DFT results

v2-sregTM predicts that rhombohedral Ta2CoAl3 (No. 166) has a calculated energy gap of 0.0 eV.

DD-r2SCANH gives triclinic C8H5ClN4 (No. 2) (+0.5% isotropic strain within the (001) plane) a calculated energy gap of 5.3 eV.

r2SCAN+rVV10 gives triclinic TiVMn2S8 (No. 2) a calculated energy gap of 0.0 eV.

r2SCAN predicts that orthorhombic SbNO (No. 24) has a calculated energy gap of 1.6 eV.

B3PW91 predicts that trigonal CdZn7S7Se (No. 156) has a calculated energy gap of 2.2 eV.

PBEsol predicts that a 2D form of InSe (εxx = +1.6%, other strain components zero, x ∥ shortest lattice vector) has a calculated energy gap of 1.5 eV.

HSE06 gives Pd5SnAs2 (Immm) a calculated energy gap of 0.0 eV.

HSE06 predicts that monoclinic Mg2Cd8S6TeSe3 (No. 6) has a calculated energy gap of 1.7 eV.

HSE06 predicts that tetragonal Mg2Co2Si (No. 127) has a calculated energy gap of 0.0 eV.

HISS gives monoclinic GdY3Ti4O12 (No. 6) (remark: not the ground state; doubtful) a calculated energy gap of 3.2 eV.

HSE06 predicts that ZrNi2P2 (I4/mmm) has a calculated energy gap of 0.0 eV.

DD-RSH-CAM gives AgBC4N4 (P-43m) a calculated energy gap of 8.6 eV.

rev-vdW-DF2 gives trigonal NbMo3Se7Te (No. 156) (-2% isotropic strain within the (0001) plane) a calculated energy gap of 0.0 eV.

r2SCAN gives monoclinic Y4CoNi3Sn2 (No. 8) (-1.5% isotropic strain within the (010) plane) a calculated energy gap of 0.0 eV.

HSE06 predicts that Ga4AlInN6 (R3) (+2% biaxial strain in the (11-20) plane) has a calculated energy gap of 2.7 eV.

PBEsol predicts that tetragonal PtCu2Al3 (No. 123) has a calculated energy gap of 0.0 eV.

r2SCAN gives triclinic Ge2Bi2Te5 (No. 1) a calculated energy gap of 0.2 eV.

HSE06 predicts that monoclinic ScZr5 (No. 8) (at 2 GPa) has a calculated energy gap of 0.0 eV.

QSGW gives orthorhombic SiSe (No. 74) a calculated energy gap of 1.4 eV.

HSE06 predicts that tetragonal ZnTa2O6 (No. 136) (+1.5% isotropic strain within the (100) plane) has a calculated energy gap of 4.3 eV. Experiment gives unstrained ZnTa2O6 (Pbcn) a band gap of 4.36 eV.

HSE06+D3(BJ) gives monoclinic TaSn2S2Se4 (No. 12) a calculated energy gap of 0.0 eV.

HSE06 predicts that monoclinic PbHgSSe (No. 8) has a calculated energy gap of 0.6 eV.

PBEsol predicts that tetragonal VCr7 (No. 123) has a calculated energy gap of 0.0 eV.

GW (G₀W₀@PBE) predicts that trigonal Mo2S2SeTe (No. 156) (-2% isotropic strain within the (0001) plane) has a calculated energy gap of 1.1 eV.